crystal  symmetry  functional  net magnetic moment [μB/atom]
LuIr3Sn2  P6mm  DFT (r2SCAN)  0.00
AlO(OH)  I4/m  DFT (r2SCAN)  0.00
Ni2Cu49Ge6  Cm  DFT (PBEsol)  0.00
SrCaZr2O6  R-3  DFT (r2SCAN)  0.00